Simulation summary

Compound & Symmetry & Functional & Magnon bandwidth from linear-response theory [meV] & Curie-Weiss temperature from linear response [K] & Magnon velocity v_m calculated by the linear-response method [km/s] \\
\hline
Sr2GeTcO6 & P4/mmm & r2SCAN linear response & 275 & -1222 & 116.5 \\